We ran r2SCAN on Ga$_5$N$_2$As$_2$Sb [R3m, No. 160] and found that its formation energy is -0.07 eV/atom. We ran r2SCAN on Pb$_4$SSe$_3$ [R-3m, No. 166] and found that its formation energy is -0.68 eV/atom. When PtAuAg2 [R3m] is calculated with HSE06, the formation energy is -0.04 eV/atom. When HfZrMoNi [P4mm, No. 99] is calculated with RPA@r²SCAN, the formation energy is -0.21 eV/atom.